First-principles data

Compound  Symmetry  Case  Functional  Te p contribution to the monolayer valence band maximum [%]  Pt s contribution to the monolayer conduction band minimum [%]  Contribution of platinum d orbitals to the bottom of the conduction band of an isolated single layer [%]  S s contribution to the monolayer conduction band minimum [%]  Monolayer CBM S(p) fraction [%]  Te s contribution to the monolayer conduction band minimum [%]
PtTeS  P3m1  orbitals: Pt S Te  r2SCAN+D4  24  0.0  30  3  30  0.0